[r2SCAN] wurtzite Al0.67Sc0.33N containing 16.7 at.% indium relative to total cations, relaxed lattice parameters and positions (zero stress), one Al24Sc16In8N48 SQS, no configurational averaging (remark: the same calculation in r2SCAN+rVV10 missed its lab check): k_t^2 = 16.0 %
[r2SCAN+rVV10] wurtzite Al0.67Sc0.33N with 8.33% Zn and 8.33% Ti on the cation sublattice, relaxed lattice parameters and positions (zero stress), one Al24Sc16Ti4Zn4N48 SQS, no configurational averaging (remark: this method missed its lab check; functionals disagree widely): k_t^2 = 28.4 %
[PBEsol] wurtzite AlN in which Hf replaces 8.33% of the cations and C replaces 8.33% of the anions, relaxed lattice parameters and positions (zero stress), one Al44Hf4C4N44 SQS, no configurational averaging (remark: the same calculation in r2SCAN+rVV10 missed its lab check): k_t^2 = 11.4 %
[PBEsol] wurtzite ZnO with Mg on 50% of the cation sites, with the dopants filling whole columns along c, stress-free, Zn24Mg24O48 cell (remark: not checked against measurements): k_t^2 = 13.8 %